Calculated properties

With PBEsol on HSE06 geometries, we obtain for Ti$_{\mathrm{Hf}}$–H$_{\mathrm{i}}$ in ordered Hf$_{0.5}$Zr$_{0.5}$O$_2$ [Pc, No. 7] (polar orthorhombic phase, Hf and Zr in alternate (001) planes, charge 0, spin 1/2, about C1 symmetry, nucleus: Ti with 7 O at 2.08 to 2.36 Å and 1 H at 2.30 Å, part of the defect and with the most spin) (remark: transition-metal guests' couplings missed their lab check; much of the isotropic part may be the PAW potential's error; the orbital term is left out, and may be large) an isotropic ⁴⁷Ti hyperfine coupling a of 34.1 MHz.
With r2SCAN+rVV10, we obtain for the reaction O-Zr(NEtMe)2(OH)* + H2O → O-Zr(NEtMe)(OH)2* + HNEtMe (co-reactant's ligand exchange; following O-H* + Zr(NEtMe)4 → O-Zr(NEtMe)3* + HNEtMe and then O-Zr(NEtMe)3* + H2O → O-Zr(NEtMe)2(OH)* + HNEtMe; the grafted Zr is bonded to one O and one OH of the surface) on (101) surface of α-cristobalite SiO$_2$ with 4.9 Q³ silanols per nm² (lateral cell size 1.63 nm²) (remark: charges from the smooth valence density) a Bader charge of the reacting Zr atom at the transition state of 2.55 e and a Bader charge of the reacting N atom at the transition state of -1.27 e.
With DFT-r2SCAN, we obtain for an O atom (neighbours Ga at 1.94 Å (which has 4 O), In at 2.22 Å (5 O), In at 2.22 Å (5 O), In at 2.30 Å (6 O); 1.67 Å from the defect) at an O vacancy (charge +2; the missing O was bonded to 2 In, 1 Ga and 1 Zn; nearest metals In at 2.0 Å, Ga at 2.1 Å, In at 2.6 Å, Zn at 2.8 Å and Zn at 3.2 Å) in amorphous 3:1:2 indium-gallium-zinc oxide (remark: such values missed their lab check; a learned potential made the glass; includes a lasting rearrangement of the glass; the sign means little, as η is near 1) a quadrupole coupling C_Q of ¹⁷O of 2.04 MHz and a field-gradient asymmetry η of 0.92.
With HISS, we obtain for interstitial H in the near-interface region of the HfO$_2$/GaAs(110) system (1.7 Å into the amorphous HfO2 from interface 2, the lower (110) face of GaAs against HfO2, bonded to 1 O at charge +1, bonded to 1 Ga + 1 Hf at charge -1, Fermi level at the VBM of GaAs, against H2 molecules) (remark: one site in one model; its depth differs with its charge; not checked against measurements) a formation energy (charge -1) of 1.37 eV.
With RPBE on rescaled r2SCAN geometries, we obtain for a freestanding (110) thin film (t = 2.39 nm) of AlSc [Pm$\bar{3}$m, No. 221] (10 atomic layers thick, [001] transport direction, T = 300 K) (remark: not checked against measurements) a ballistic conductance per width (Fermi level shifted by -0.2 eV) of 11.9 G₀/nm, a ballistic conductance per width (Fermi level shifted by -0.1 eV) of 11.6 G₀/nm, a ballistic conductance per width (Fermi level shifted by +0.1 eV) of 12.1 G₀/nm and a ballistic conductance per width (Fermi level shifted by +0.2 eV) of 12.5 G₀/nm.
Calculations on CH3O adsorbed on Ru(10-15) precovered with 1.8 PhEt per nm² (1.69 nm² cell, PhEt: ethylbenzene) with optB88-vdW//rev-vdW-DF2 (remark: the same calculation in rev-vdW-DF2 missed its lab check on clean surfaces) yield a formation energy (against CH4(g), H2O(g) and H2(g)) of -0.03 eV.
Calculations on the elementary step (CH$_3$)$_3$CNH$_2$(ads) → (CH$_3$)$_3$CNH(ads) + H(ads) on Mo(110) at a toluene precoverage of 1.1 nm⁻² (lateral cell area: 1.75 nm²) with harmonic transition-state theory on r2SCAN+rVV10//rev-vdW-DF2 (remark: the same calculation in rev-vdW-DF2 missed its lab check on clean surfaces' barriers; any barrier to entering the layer is left out; may be too fast, as any rise to the separated fragments isn't counted) yield a log10 of the reaction probability per collision from the gas (300 °C, if the layer doesn't block it) of 0.0.
Calculations on the reaction Si-H* + Ni(acac)2 → Si-Ni(acac)* + Hacac (ligand exchange on a hydrogen-ended surface) on Si(100)-(2×1), with one H on each dimer atom (1.18 nm² cell) with HSE06-D3(BJ)//r2SCAN+rVV10 (remark: not checked against measurements) yield an overall barrier (largest rise from any state to a later one, desorption included) of 1.56 eV.
Calculations on N on O's site next to a vacancy of In in bixbyite In2O3 [Ia-3] (on the In site with 6 O neighbours at a mean 2.19 Å, net spin 0 μB at charge +2 and 1 μB at charge +1) with DD-r2SCAN (remark: it has rearranged away from the named sites; one charge is never the lowest (negative U); from an extrapolated curve; such values missed their lab check) yield a relaxation energy (charge +1, from the geometry of charge +2) of 1.65 eV and a Huang Rhys factor (charge +1, from the geometry of charge +2) of 41.
With binary-encounter-Bethe (BEB) theory on G0W0 levels//ωB97X-D3(BJ), we obtain for gaseous InHBr2 (name: dibromohydridoindium) (remark: this method missed its lab check) a peak total electron-impact ionization cross section of 13.0 Å².
With r2SCAN+rVV10, we obtain for a wurtzite ZnO (0001) slab model (space group P63mc, 7 cation layers, no substrate) (2×2 lateral cell, 2 adsorbed OH⁻ on the positive polar face and 2 H⁺ on the negative one, 1 Be on Zn sites per 36 Å² in the first cation layer of the positive face) (remark: not checked against measurements; sensitive to the arrangement of H; the k-mesh can miss a band edge) an ionisation energy (polarization's positive face) of 5.26 eV, an ionisation energy (polarization's negative face) of 4.69 eV, an electron affinity (polarization's positive face) of 3.98 eV, an electron affinity (polarization's negative face) of 3.41 eV and a calculated band gap (counting any surface states) of 1.28 eV.
With r2SCAN+rVV10, we obtain for HfO$_2$:(Sr,W) in the polar Pca2₁ phase, on 3.12% and 3.12% of cation sites respectively (zero stress, one Hf$_{30}$SrWO$_{64}$ SQS supercell, coherent switching path through the t-phase) (remark: the tetragonal structure is distorted) a volume per cation site (at the transition state) of 33.63 Å³ and a calculated band gap (at the transition state) of 3.30 eV.
With HSE06 ΔSCF on r2SCAN+rVV10 geometries, we obtain for a surface O atom (bonded to 2 Hf, and to W of the adsorbate; 0.2 Å above the adsorbate-free surface's top heavy atom) beside the adsorbed product of the step WF6 → WF5* + F* on clean monoclinic HfO$_2$($\bar{1}$11) surface (areal coverage of 0.76 per square nanometer) (remark: its lab check passed, but had no case like this; the product may have lower forms) a core-level O 1s binding energy (from the vacuum level of the adsorbate-free surface, calibrated to one measured line) of 536.38 eV and a core-level O 1s binding-energy shift (relative to the substrate's own line) of 0.90 eV.
Calculations on GeH$_4$ on clean Pd(111) (coverage 0.95 per nm², reacted: split into GeH (on Pd) and 3 × H (on Pd), 3 Ge-H bonds opened) with r2SCAN+rVV10 yield a shortest bond from adsorbate Ge to surface Pd of 2.34 Å and a shortest bond from adsorbate H to surface Pd of 1.78 Å.
Calculations on the reaction Ge-Ge + H2S → Ge-SH + H-Ge of one molecule with one Ge-Ge bond in amorphous GeSe (at one 2.6 Å bond picked as typical, with the attacked Ge bonded to 3 Se and 1 Ge, and the leaving Ge to 2 Se and 1 Ge at angles of 94° and 103° to the bond, at the transition state) with r2SCAN+rVV10 (remark: a learned potential made the glass; the attacked bond doesn't fully break) yield an imaginary wavenumber with the rest of the glass held still of 731 cm-1, a distance from the attacked Ge to the leaving Ge of 2.57 Å, a distance from the attacked Ge to the molecule's S of 2.53 Å, a distance from the molecule's S to the transferred H of 1.88 Å and a distance from the leaving Ge to the transferred H of 1.65 Å.
Calculations on a free-standing (100) film of 6 cation layers cut from antipolar orthorhombic (Pbca) ZrO2 (indexed on a 10.1 × 5.3 × 5.1 Å cell, with 2 NH3 taken up on each face per 27 Å² cell) with r2SCAN on r2SCAN+rVV10 geometries (remark: not checked against measurements; the bare film is only metastable) yield an energy change from the bare film (per NH3 taken up, negative if favorable) of -1.164 eV.
With LAK on r2SCAN geometries, we obtain for a Ga atom (bonded to 4 O; 3.50 Å from the defect) at interstitial H (charge +1; as a hydroxyl; nearest metals Ga at 2.4 Å, Ga at 2.5 Å, In at 2.7 Å, Ga at 2.9 Å and Ga at 3.0 Å) in amorphous In-Ga-Zn oxide (In:Ga:Zn = 2:3:1) (remark: such values missed their lab check; a learned potential made the glass) a quadrupole coupling C_Q of ⁷¹Ga of 8.6 MHz.
With DFT-r2SCAN, we obtain for an In atom (bonded to 5 O; to 6 O without the defect; 2.56 Å from the defect) at an O vacancy (charge +2; the missing O was bonded to 3 In and 1 Ga; nearest metals In at 1.9 Å, In at 2.2 Å, Ga at 2.4 Å, In at 2.6 Å and In at 3.3 Å) in amorphous indium gallium oxide with an atomic In:Ga ratio of 3:1 (remark: such values missed their lab check, which had only other elements; a learned potential made the glass; the sign means little, as η is near 1) a quadrupole coupling C_Q of ¹¹⁵In of 169 MHz and a field-gradient asymmetry η of 0.99.
With DFT-r2SCAN, we obtain for interstitial H (charge -1; with two electrons trapped on metals) in amorphous In-Ga-Zn oxide (In:Ga:Zn = 1:2:1) (remark: not checked against measurements; a learned potential made the glass; with the core hole its sign may differ; some sites may ionize in a larger cell; most sites include a lasting rearrangement of the glass; most sites are probably less stable than at charge +1) a scatter (1σ) of the initial-state O 1s binding-energy shift (among 33 sites, each averaged over the O other than a hydroxyl's within 4 Å of the defect, relative to the same atoms without it) of 0.11 eV.
Calculations on the reaction H(surface) + HCl(g) → Cl(surface) + H2(g) on 4H-SiC(000-1), with one H on each top C atom, after replacing 6.1 H per nm² by Cl (0.98 nm² cell) with rev-vdW-DF2//r2SCAN+rVV10 (remark: r2SCAN+rVV10 missed its lab check on metals; on the hexagonally stacked one of this polytype's two terraces) yield a mean reaction energy (from zero up to this coverage) of 0.81 eV and a mean reaction energy (from 3.1 per nm² up to this coverage) of 1.03 eV.
With DFT-r2SCAN, we obtain for vacancy-mediated zirconium diffusion in MoSi$_2$ [I4/mmm, No. 139] (substituting for Mo, as a complex with a vacant Mo site) (remark: not checked against measurements; may not be converged with the cell's size) a solute-vacancy binding energy (positive if they attract) of 0.10 eV.
Calculations on Ga/La co-doped zinc-blende AlN (12.5% Ga and 12.5% La, as fractions of cation sites) (0 GPa, Al$_{36}$Ga$_6$La$_6$N$_{48}$ quasirandom supercell, single configuration) with HSE06 on r2SCAN+rVV10 geometries (remark: not checked against measurements) yield an energy relative to the wurtzite phase of 33.2 meV per formula unit.
With RPBE//rev-vdW-DF2, we obtain for HI adsorbed on the (111) surface of rhodium precovered with 1.3 hfac per nm² (1.57 nm² cell, hfac: hexafluoroacetylacetonate) (remark: the same calculation in rev-vdW-DF2 missed its lab check on clean surfaces) an adsorption energy (negative if bound) of -0.24 eV.
Calculations on vacancy-mediated gold diffusion in TaN [P$\bar{6}$m2, No. 187] (substituting for N, as a complex with a vacant N site) with optB86b-vdW on r2SCAN geometries (remark: not checked against measurements; activation energies built on it missed their lab check) yield a migration barrier (within the (001) plane) of 4.07 eV, a upper bound on the migration barrier (in all three dimensions) of 4.49 eV and a top of the highest hop in which the guest moves (above the lowest guest-vacancy pair) of 1.61 eV.
With LAK on r2SCAN geometries, we obtain for an O atom (bonded to 3 In and 1 Zn; 2.88 Å from the defect) at an O vacancy holding one H (charge -1; as H on metal; the missing O was bonded to 3 In; nearest metals In at 2.0 Å, In at 2.1 Å, In at 2.3 Å, In at 3.1 Å and In at 3.3 Å) in amorphous In-Ga-Zn oxide (In:Ga:Zn = 4:1:1) (remark: such values missed their lab check; a learned potential made the glass; metals trap two of the electrons, and in HSE06 such forms are almost never as stable as charge +1; includes a lasting rearrangement of the glass) a quadrupole coupling C_Q of ¹⁷O of -2.05 MHz.
Calculations on Mg$_{\mathrm{Sc}}$–H$_{\mathrm{i}}$ in cubic Sc$_2$O$_3$ (charge 0, C1 symmetry, atom: the defect's H, with 1 O and 1 Mg as neighbours) with DFT-r2SCAN yield a single-atom (Einstein) wavenumber (stiffest axis, with all other atoms held) of 2733 cm-1, a single-atom (Einstein) wavenumber (middle axis, with all other atoms held) of 1170 cm-1 and a single-atom (Einstein) wavenumber (softest axis, with all other atoms held) of 924 cm-1.
Calculations on an In atom (neighbours O at 2.06, 2.10, 2.14, 2.24 and 2.27 Å; nearest metal Zn at 3.22 Å; 2.65 Å from the defect) at interstitial H (charge +1; as a hydroxyl; nearest metals In at 2.5 Å, Ga at 2.6 Å, In at 2.7 Å, In at 2.7 Å and In at 2.7 Å) in amorphous 3:1:1 indium-gallium-zinc oxide with LAK ΔSCF on r2SCAN geometries (remark: not checked against measurements; a learned potential made the glass; without the cell's charged background, about 0.2 eV higher per unit of positive charge) yield a core-level In 3d binding-energy shift (relative to its element's mean in the defect-free film) of 0.47 eV.
With HSE06 on r2SCAN geometries, we obtain for an In atom (bonded to 5 O at 2.06 to 2.17 Å) in amorphous indium zinc oxide with an atomic In:Zn ratio of 5:1 (pristine, quenched model 3) (remark: such values missed their lab check, which had only other elements; a learned potential made the glass) a quadrupole coupling C_Q of ¹¹⁵In of 247 MHz.
Calculations on layered hexagonal (held flat) AlN with Li on 12.5% of the cation sites and V on 12.5% of the cation sites (stress-free, one quasi-random Al36Li6V6N48 cell) with r2SCAN+rVV10 (remark: not checked against measurements; a structure wasn't relaxed in its final electronic state; a structure has almost no gap, so the k-mesh may be too coarse; sensitive to the k-mesh or electronic state) yield an energy relative to the wurtzite phase of 42.0 meV per formula unit.
Calculations on O-site Cl in amorphous Ga-Zn mixed oxide ([Ga]:[Zn] = 1:5) (where the host O had one 1.84 Å bond to Ga and three bonds to Zn of 1.96, 2.06 and 2.15 Å) with DFT-r2SCAN (remark: a learned potential made the glass; not checked against measurements; one site in one model) yield a Fermi level, counted upwards from the conduction band minimum, at which the ion takes two electrons and parts into a neutral O vacancy and a distant ion (charge +1) of 0.07 eV.
Calculations on an O atom (neighbours Ga at 1.80 Å (which has 4 O), Zn at 1.95 Å (4 O), Zn at 1.98 Å (4 O); 3.4 Å from the defect) at an O vacancy (charge 0; the missing O was bonded to 2 Ga and 1 Zn; nearest metals Ga at 1.5 Å, Ga at 1.7 Å, Zn at 2.5 Å, Ga at 3.5 Å and Ga at 3.8 Å) in amorphous gallium zinc oxide with an atomic Ga:Zn ratio of 1:1 with r2SCAN with a full core hole (remark: such values missed their lab check; a learned potential made the glass) yield a shift of the onset of the O K-edge absorption (relative to the same atom without the defect) of -0.35 eV and a shift of the centroid of the O K-edge absorption (relative to the same atom without the defect) of 0.15 eV.
With HSE06 ΔSCF on r2SCAN geometries, we obtain for an In atom (with a share of the trapped electrons; neighbours O at 2.14, 2.21 and 2.22 Å; nearest metal In at 2.86 Å; 5.94 Å from the defect) at interstitial H (charge -1; as a hydroxyl; nearest metals Ga at 2.4 Å, Ga at 2.5 Å, Ga at 2.6 Å, Ga at 3.0 Å and In at 3.1 Å) in amorphous 1:4:1 indium-gallium-zinc oxide (remark: not checked against measurements; a learned potential made the glass; metals trap two of the electrons, and in HSE06 such forms are almost never as stable as charge +1; without the cell's charged background, about 0.2 eV higher per unit of positive charge) a core-level In 3d binding-energy shift (relative to its element's mean in the defect-free film) of -0.19 eV.